α-cristobalite SiO2(101) with 4.9 single silanols per nm², band of the O-H stretch of weakly hydrogen-bonded OH bonded to Si (the higher in wavenumber of 2 such; one mode per cell) at the reacting site after the step Hf-O-H* + ZrCl4 → Hf-O-ZrCl3* + HCl (earlier: HfCl4 binds at O-H and loses Cl as HCl, then H2O replaces the grafted group's Cl with OH, releasing HCl (three times)), 1.6 nm² cell by rev-vdW-DF2 (remark: not checked against measurements; the product may have lower forms) → per-cell infrared absorption intensity for light polarized normal to the surface 180 km/mol
Si(100)-(2×1), with one OH and one H on each dimer, and every OH on the same side of the row, band of the O-H stretch of OH bonded to Si (one mode per cell) at the reacting site after the step O-H* + HfCl4 → O-HfCl3* + HCl, 1.2 nm² cell by r2SCAN+rVV10 (remark: not checked against measurements; this method's intensities are noisy on Si and Ge, and weak ones by twofold or more; the product may have lower forms) → per-cell infrared absorption intensity for light polarized normal to the surface 25 km/mol